When diffusion of the pair of substitutional Cl and a vacancy on Sc sites along the Σ5 (210)[001] symmetric tilt grain boundary in L12 Al3Sc is calculated with PBEsol (remark: not checked against measurements; a path might leave an antisite behind; may depend on the cell's width; a lower path may exist), the migration barrier (along [1-20]) is 2.44 eV, the migration barrier in the easiest direction minus the bulk's is -0.59 eV and the migration barrier in the easiest direction minus the bulk's, plus the segregation energy is -2.16 eV. When diffusion of the Al self-interstitial along the coincidence interface of NiAl(110) with O-terminated α-quartz SiO2(0001) (domain-matched at 15:8 surface unit cells, 30° twist, SiO₂ carrying strains of 2.9% and 0.8%) is calculated with PBEsol (remark: the same calculation in r2SCAN missed its lab check; an idealized interface), the migration barrier (along [001]) is 1.49 eV and the migration barrier (along [1-10]) is 1.88 eV. We ran optB86b-vdW on r2SCAN geometries on sodium diffusing interstitially in Ta₂C [P3̄m1] (remark: not checked against measurements) and found that its migration barrier (within the (001) plane) is 1.84 eV, its upper bound on the migration barrier (in all three dimensions) is 4.08 eV and its solution energy at the highest saddle (against bulk Na) is 10.11 eV. When diffusion of the pair of substitutional Mn and a vacancy on Si sites along the (110) twin boundary in MnP-type NiSi is calculated with r²SCAN (remark: not checked against measurements; a path might leave an antisite behind), the migration barrier (along [001]) is 1.81 eV, the migration barrier (along [1-10]) is 1.81 eV, the migration barrier in the easiest direction minus the bulk's is 0.51 eV and the migration barrier in the easiest direction minus the bulk's, plus the segregation energy is -0.80 eV. When vacancy-assisted vanadium migration in RuSi [Pm3̄m] (on the Ru sublattice, in a pair with one Ru vacancy) is calculated with r²SCAN (remark: not checked against measurements; an upper bound; activation energies built on it missed their lab check), the migration barrier (in all three dimensions) is 3.54 eV and the top of the highest hop in which the guest moves (above the lowest guest-vacancy pair) is 2.63 eV. We ran HSE06 on O migration by the interstitial mechanism in ZnTe [F-43m] (path: the lowest for long-range travel, charge 0) (remark: not checked against measurements) and found that its migration barrier is 1.01 eV, its migration volume (positive if pressure raises the barrier) is -1.5 Å³, its slope of the migration barrier with tensile biaxial strain in the (001) plane (minimum over orientations) is -14 meV/%, its slope of the migration barrier with tensile biaxial strain in the (001) plane (maximum over orientations) is 41 meV/%, its slope of the migration barrier with tensile strain under uniaxial stress along [110] (minimum over orientations) is -7 meV/% and its slope of the migration barrier with tensile strain under uniaxial stress along [110] (maximum over orientations) is 22 meV/%. We ran HSE06 on chromium diffusing interstitially in bixbyite In₂O₃ (path: the lowest for long-range travel, charge +3) (remark: depends on the cell's size; not checked against measurements) and found that its migration barrier is 1.59 eV. We ran r²SCAN on vacancy-assisted manganese migration in IrAl [Pm3̄m] (on the Ir sublattice, in a pair with one Ir vacancy) (remark: not checked against measurements; the ideal crystal is unstable in this method; an upper bound; activation energies built on it missed their lab check) and found that its migration barrier (in all three dimensions) is 4.87 eV and its top of the highest hop in which the guest moves (above the lowest guest-vacancy pair) is 2.32 eV. When tungsten diffusing interstitially in NbB₂ [P6/mmm] is calculated with r²SCAN (remark: not checked against measurements; the ideal crystal is unstable in this method; a lower path may be missing), the migration barrier (within the (001) plane) is 2.14 eV, the migration barrier (in all three dimensions) is 2.79 eV, the solution energy at the highest saddle (against bulk W) is 12.56 eV and the migration barrier as a true interstitial, never resting on a host atom's site is 1.49 eV. When chromium diffusing interstitially in BN [F4̄3m] (path: the lowest for long-range travel, charge +2) is calculated with r²SCAN (remark: not checked against measurements), the migration barrier is 2.28 eV, the migration volume (positive if pressure raises the barrier) is 1.7 Å³, the slope of the migration barrier with tensile biaxial strain in the (001) plane (minimum over orientations) is -92 meV/%, the slope of the migration barrier with tensile biaxial strain in the (001) plane (maximum over orientations) is -8 meV/%, the slope of the migration barrier with tensile strain under uniaxial stress along [110] (minimum over orientations) is -221 meV/% and the slope of the migration barrier with tensile strain under uniaxial stress along [110] (maximum over orientations) is 128 meV/%. When diffusion of the pair of substitutional Mo and a vacancy on Si sites in bulk fluorite NiSi2 is calculated with r²SCAN (remark: not checked against measurements; not relaxed in its magnetic state), the migration barrier is 2.43 eV. When vacancy-assisted vanadium migration in PtAl₂ [Fm3̄m] (on the Al sublattice, in a pair with one Al vacancy) is calculated with RPBE on r2SCAN geometries (remark: not checked against measurements; activation energies built on it missed their lab check), the migration barrier (in all three dimensions) is 0.95 eV and the top of the highest hop in which the guest moves (above the lowest guest-vacancy pair) is 0.87 eV. When vacancy-assisted iridium migration in RhSi [Pnma] (substitutional on the Rh site, paired with a Rh vacancy, b < a < c setting) is calculated with PBEsol on r2SCAN geometries (remark: not checked against measurements; activation energies built on it missed their lab check), the migration barrier (along [100]) is 3.00 eV, the upper bound on the migration barrier (within the (001) plane) is 3.30 eV, the upper bound on the migration barrier (in all three dimensions) is 3.76 eV and the top of the highest hop in which the guest moves (above the lowest guest-vacancy pair) is 3.00 eV. When manganese diffusing interstitially in Mo₃Si [Pm3̄n] is calculated with r²SCAN (remark: not checked against measurements), the migration barrier (in all three dimensions) is 0.95 eV and the solution energy at the highest saddle (against bulk Mn) is 6.46 eV. When diffusion of the pair of substitutional P and a vacancy on Ni sites along the Σ9 (221)[1-10] symmetric tilt grain boundary in CsCl-type NiAl is calculated with PBEsol (remark: not checked against measurements; a path might leave an antisite behind; a lower path may exist), the migration barrier (along [11-4]) is 2.71 eV, the migration barrier in the easiest direction minus the bulk's is 0.17 eV and the migration barrier in the easiest direction minus the bulk's, plus the segregation energy is -1.61 eV. We ran r²SCAN on Zn migration by the interstitial mechanism in TaB2 [P6/mmm] (remark: not checked against measurements; the ideal crystal is unstable in this method) and found that its migration barrier (in all three dimensions) is 4.02 eV, its solution energy at the highest saddle (against bulk Zn) is 11.44 eV, its energy of the true interstitial above the lowest form, where it takes a host atom's site is 3.71 eV and its migration barrier as a true interstitial, never resting on a host atom's site is 0.31 eV.